DFT results

non-crystalline In–Ga–Zn oxide with [In]:[Ga]:[Zn] = 2:3:1, In atom (bonded to 7 O; 2.60 Å from the defect) at interstitial H (charge -1; as a hydroxyl; nearest metals Zn at 2.2 Å, In at 2.4 Å, In at 2.6 Å, In at 2.8 Å and Ga at 3.3 Å) / HSE06 on r2SCAN geometries (remark: such values missed their lab check, which had only other elements; a learned potential made the glass; metals trap two of the electrons, and in HSE06 such forms are almost never as stable as charge +1) / quadrupole coupling C_Q of ¹¹⁵In: 202 MHz
ordered Hf₀.₅Zr₀.₅O₂ (Pc), (Va_O–Mg_Hf) defect complex, polar orthorhombic phase, Hf and Zr in alternate (001) planes, charge -1, spin 1/2, on the O site with 2 Hf and 1 Zr at a mean 2.11 Å, about C1 symmetry, nucleus: Zr with 7 O at 2.04 to 2.28 Å, 3.54 Å from the atom with the most spin / PBEsol on HSE06 geometries / quadrupole coupling eQVzz/h of ⁹¹Zr: 22.6 MHz / net spin on the atom (in its Voronoi cell): 0.011 electrons
a rearranged form of bare C54-TiSi2(001), after adsorbing 7.7 S per nm², 1.57 nm² cell / r2SCAN+rVV10 (remark: a rebuilt layer, which a real surface needn't reach; from a provisional projection) / mean S-Si ICOHP (added S bonded to 2 Si and 1 Ti): -5.30 eV / mean S-Si bond order ICOBI (added S bonded to 2 Si and 1 Ti): 0.73 / mean S-Ti ICOHP (added S bonded to 2 Si and 1 Ti): -1.87 eV / mean S-Ti bond order ICOBI (added S bonded to 2 Si and 1 Ti): 0.39
bare Si(111), with adatoms and rest atoms (2×2), O atom (in C5H7O2; bonded to C, and to Si of the surface; one of 2 alike) of reacted acetylacetone (enol) (split into C5H7O2 (on Si) and H (on Si)), coverage 0.65 per nm² / r2SCAN ΔSCF on r2SCAN+rVV10 geometries (remark: the real surface's full reconstruction is left out; other products may be lower; less sure, as electrons probably drifted into a level that the hole pulls down) / core-level O 1s binding energy (from the vacuum level of the adsorbate-free surface, calibrated to one measured line): 537.64 eV
zinc-blende ZnS, vanadium dopant on a Zn site, total magnetization (μB): 2 for q = +1, 3 for q = 0 / DFT (r2SCAN) (remark: such values missed their lab check) / relaxation energy (charge +1, from the geometry of charge 0): 0.43 eV / Huang Rhys factor (charge +1, from the geometry of charge 0): 18 / effective phonon energy (charge +1, along the +1/0 configuration coordinate): 22 meV / relaxation energy (charge 0, from the geometry of charge +1): 0.43 eV / Huang Rhys factor (charge 0, from the geometry of charge +1): 18 / effective phonon energy (charge 0, along the +1/0 configuration coordinate): 22 meV
wurtzite ZnO (P63mc), In on Zn's site next to a vacancy of O, net spin 0 μB at charge +3 and 1 μB at charge +2, in a metastable form at charge +2 / DFT (r2SCAN) (remark: one charge is never the lowest (negative U); the pair isn't bound at some charges; one vibration describes it poorly; one charge would lose its carrier to a band; from an extrapolated curve; such barriers missed their lab check, and real ones can be far lower) / classical capture barrier from the configuration-coordinate curves (electron capture at charge +3): 0.00 eV / Marcus capture barrier (electron capture at charge +3): 0.00 eV / Marcus capture barrier (hole capture at charge +2): 0.29 eV
interstitial H near the Si(001)/HfO₂ interface, 0.1 Å into the amorphous HfO2 from interface 2, the lower (001) face of Si against HfO2, bonded to 1 O at charge +1, bonded to 1 H at charge -1 / hybrid DFT (HSE06) (remark: one site in one model; a metastable level; its rebonding leaves an atom further out short of a bond; the defect moves or rebonds away from this site; its depth differs with its charge; this method missed its lab check) / transition level above valence band of Si (0/-1): 0.46 eV / transition level below conduction band of Si (0/-1): 0.67 eV / transition level above valence band of amorphous HfO2 (0/-1): 3.32 eV / transition level below conduction band of amorphous HfO2 (0/-1): 2.23 eV
bixbyite In₂O₃, (Zn_In–N_O) defect complex, charge +3, spin 1/2, on the In site with 6 O at a mean 2.19 Å, about C1 symmetry, nucleus: In with 5 O at 2.07 to 2.17 Å, 3.69 Å from the atom with the most spin / r2SCAN on HSE06 geometries / net spin on the atom (in its Voronoi cell): 0.001 electrons
reaction Rh(acac)(cod)* → Rh(CH3C(O)CHC(CH2)O)(cod)* + H* on Rh(100), acac: acetylacetonate, cod: 1,5-cyclooctadiene / RPBE//rev-vdW-DF2 / activation barrier from the adsorbed reactant: 0.88 eV / energy of the transition state relative to the gas-phase reactant: 0.90 eV
β-Si₃N₄(0001) termination carrying 6.0 OH + 6.0 NH per nm², F atom (bonded to B) of intact adsorbed BF3, adsorption density 0.67 nm⁻² / HSE06 ΔSCF on r2SCAN+rVV10 geometries (remark: its lab check passed, but had no case like this; the surface is metastable, as it has a lower form; a bond of the surface opens) / core-level F 1s binding energy (from the vacuum level of the adsorbate-free surface, calibrated to one measured line): 690.72 eV
GaAs, (B_Ga–As_Ga) defect complex, charge 0, Cs symmetry, local vibrational mode: the highest of 3 / PBEsol at r2SCAN's lattice / harmonic wavenumber (64-site cell, one k-point): 541 cm-1
GaN, (Li_Ga–B_Ga) defect complex, charge -1, spin 1/2, about C1 symmetry, nucleus: Ga with 4 N at 1.94 to 2.00 Å, 3.27 Å from the atom with the most spin / hybrid DFT (HSE06) / net spin on the atom (in its Voronoi cell): -0.002 electrons / net s spin on the atom (in its PAW sphere): -0.001 electrons / net p spin on the atom (in its PAW sphere): -0.001 electrons
zinc-blende GaP (F-43m), N on P's site next to interstitial H, charge 0, spin 1/2, about C3v symmetry, nucleus: N with 1 H at 1.04 Å and 3 Ga at 2.03 Å, part of the defect, 3.16 Å from the atom with the most spin / r2SCAN on HSE06 geometries / quadrupole coupling eQVzz/h of ¹⁴N: 0.03 MHz / net spin on the atom (in its Voronoi cell): 0.088 electrons
OH-terminated amorphous SiO₂ (4.1 OH nm⁻²), band of the antisymmetric deformation of CH3 bonded to C (3 modes per cell) at the reacting site before the step O-H* + (O)2Hf(NEtMe)2* → (O)3Hf(NEtMe)* + HNEtMe (earlier: Hf(NEtMe)4 binds at O-H and loses NEtMe as HNEtMe, then the grafted group loses NEtMe as HNEtMe to another O-H), cell area 1.5 nm² / DFT (PBEsol) (remark: such values missed their lab check in r2SCAN+rVV10; one small patch, and a learned potential made the glass) / harmonic wavenumber (intensity-weighted mean): 1418 cm-1
the gas-phase protolysis TaCl5 + CH3C(O)OH → Ta(CH3C(O)O)Cl4 + HCl / PW6B95-D3(BJ)//ωB97X-D3(BJ) (remark: the same calculation in ωB97M-V missed its lab check on transition metals' reaction enthalpies) / reaction enthalpy at 298 K: -35.8 kJ/mol
MgO (Fm-3m), cleavage on the (111) plane, cut between atomic planes 1.21 Å apart, with O outermost on one side and Mg on the other / r2SCAN+rVV10 on r2SCAN geometries (remark: not checked against measurements) / peak traction (in rigid separation, estimated at r2SCAN's peak opening): 87.8 GPa
2H-MoS2 (P63/mmc), C on S's site next to Cl on S's site, 2H polytype, at the measured lattice, charge 0, C3v symmetry, local vibrational mode: the highest of 2, 2-fold degenerate / RPBE / harmonic wavenumber: 606 cm-1
a rearranged form of fluorinated hexagonal La2O3(0001), with F, after adsorbing 1.7 HF per nm², 1.20 nm² cell / r2SCAN+rVV10 (remark: a rebuilt layer, which a real surface needn't reach; from a provisional projection) / mean ICOHP of the intact back bonds to La before the modification (lifted surface O bonded to 1 H of the added atoms): -4.11 eV / mean ICOHP of the intact back bonds to La after the modification (lifted surface O bonded to 1 H of the added atoms): -3.41 eV
InHF₂ + SiH₄ → InH₂F + SiH₃F (gas-phase ligand exchange) / PBE0-D3(BJ)//ωB97X-D3(BJ) (remark: not checked against measurements) / reaction enthalpy at 298 K: -66.6 kJ/mol
AlCl₃* → AlCl₂* + Cl* over Al-terminated RuAl(100) in the presence of 2.5 acetylacetonate (acac) per nm², 1.61 nm² cell, acac: acetylacetonate / r2SCAN+rVV10//rev-vdW-DF2 (remark: the same calculation in rev-vdW-DF2 missed its lab check on clean surfaces' barriers; the saddle has no imaginary mode on a rigid slab) / activation barrier from the adsorbed reactant: 0.94 eV
tetragonal GeO₂, (Sb_Ge–As_Ge) defect complex, ground-state configuration in each charge state / hybrid DFT (HSE06) (remark: not checked against measurements) / lowest principal value of the elastic dipole (positive if it expands the crystal) (charge 0): 22.5 eV / middle principal value of the elastic dipole (positive if it expands the crystal) (charge 0): 26.9 eV / highest principal value of the elastic dipole (positive if it expands the crystal) (charge 0): 35.5 eV
baddeleyite-type HfO₂, (S_O–Ca_Hf) defect complex, charge +1, spin 1/2, on the O site with 3 Hf at a mean 2.08 Å, about C1 symmetry, nucleus: Hf with 6 O at 2.02 to 2.20 Å and 1 S at 2.50 Å, 2.5 Å from the atom with the most spin / hybrid DFT (HSE06) (remark: this charge is never the stable one; the isotropic part lacks core polarization) / isotropic ¹⁷⁷Hf hyperfine coupling a: -10.4 MHz / axial ¹⁷⁷Hf hyperfine coupling b (A∥ = a + 2b): 0.72 MHz
N on Si's site near the interface of nitrided SiO2 on Si(001), z = 2.6 Å into Si, with z = 0 at interface 1 / DFT (r2SCAN) (remark: one site in one model; one charge is only metastable; includes a wider rearrangement of the stack; its rebonding leaves an atom further out short of a bond; the same calculation in HSE06 missed its lab check) / transition level above valence band of Si (+1/0): -0.03 eV
the reactant complex of the gas-phase protolysis Zr(CH3O)Cl3 + CH3OH → Zr(CH3O)2Cl2 + HCl, singlet / ωB97X-D3(BJ) / Zr-Cl distance (bond that the reaction breaks): 2.39 Å / Zr-Cl Mayer bond order (bond that the reaction breaks): 0.90 / H-O distance (bond that the reaction breaks): 0.97 Å / H-O Mayer bond order (bond that the reaction breaks): 0.94 / Zr-O distance (bond that the reaction forms): 2.33 Å / Zr-O Mayer bond order (bond that the reaction forms): 0.28
CH₃O on PF₃-precovered Ru(0001) (2.9 PF₃/nm²), surface cell area 1.02 nm² / optB88-vdW//rev-vdW-DF2 (remark: the same calculation in rev-vdW-DF2 missed its lab check on clean surfaces) / formation energy (against CH4(g), H2O(g) and H2(g)): 0.20 eV / change in adsorption energy from the clean surface (positive if weaker): -0.07 eV
hydrogen-occupied oxygen vacancy (one H) in amorphous SnO₂, EF = EC, 12 sampled sites capable of trapping electrons / HISS (remark: a learned potential made the glass; not checked against measurements) / share of sites whose stable charge is +1: 100 %
cubic (B1) Al₀.₇₅Sc₀.₂₅N with 4.17% cation-site Ca and 4.17% anion-site O substitution, cell and ions relaxed to zero stress, single Al₃₄Sc₁₂Ca₂N₄₆O₂ SQS cell / HSE06 on r2SCAN+rVV10 geometries (remark: the same calculation in r2SCAN+rVV10 missed its lab check) / energy relative to the wurtzite phase: 192.5 meV per formula unit
H₂* dissociation to 2 H* on IrAl(110) (Al/Ir termination, 2.9 N(CH₃)₂/nm² precoverage), surface cell area 1.02 nm² / rev-vdW-DF2 (remark: this method missed its lab check on clean surfaces' barriers; the saddle is mainly another motion than the bond's breaking; the clean surface's value is doubtful) / energy of the transition state less that on the clean surface, both relative to the gas: 0.09 eV
non-crystalline In–Ga–Zn oxide with [In]:[Ga]:[Zn] = 1:4:1, 102 O atoms, quenched, defect-free, sample ID 7 / LAK on r2SCAN geometries (remark: such values missed their lab check; a learned potential made the glass) / mean size of the quadrupole coupling C_Q of ¹⁷O (over all): 4.04 MHz / mean size of the quadrupole coupling C_Q of ¹⁷O (over the 3 bonded to 2 metals): 5.29 MHz / mean size of the quadrupole coupling C_Q of ¹⁷O (over the 67 bonded to 3 metals): 4.73 MHz / mean size of the quadrupole coupling C_Q of ¹⁷O (over the 32 bonded to 4 metals): 2.48 MHz
rhombohedral Bi₂Se₃, B_Bi defect / hybrid DFT (HSE06) (remark: a further charge may be stable; this method missed its lab check) / only stable charge: 0.00 e
clean Si(001)-2×1, calculated in a cell of four dimers, neutral S atom on Si's site, 1.18 nm² surface cell / r2SCAN+rVV10 (remark: the dopant has lost some of that site's bonds) / mean length of the S atom's bonds to the host (in the sixth atomic layer): 2.33 Å
hydroxylated monoclinic ZrO₂ (1̄11) with a bridging OH density of 4.5 nm⁻², reaction O-Zr(OtBu)3* + H2O → O-Zr(OH)(OtBu)2* + tBuOH (co-reactant's ligand exchange; following O-H* + Zr(OtBu)4 → O-Zr(OtBu)3* + tBuOH; the grafted Zr is bonded to two O of the surface), 1.33 nm² supercell / r2SCAN+rVV10 (remark: so low a frequency is only rough) / lower bound on the transition state's imaginary frequency: 131 cm-1